Crystal  System  Functional  Remark  Bader charge on the reacting O atom in the transition state [e]  Bader charge on the reacting H atom in the transition state [e]  Bader charge on the reacting Mo atom in the transition state [e]  Bader charge on the reacting Cl atom in the transition state [e]
amorphous SiO₂ with 4.1 OH/nm²  reaction O-H* + MoO2Cl2 → O-MoO2Cl* + HCl at a full inhibitor layer of butanoic acid (bound by nPrCOOH + OH* → C4H7O2* + H2O; 3.4 per nm²), less one molecule per cell,, in-plane cell area 1.45 nm²  r²SCAN+rVV10  one patch of a glass that a learned potential made; the slab has a lower form  -1.43  0.49  2.63  -0.53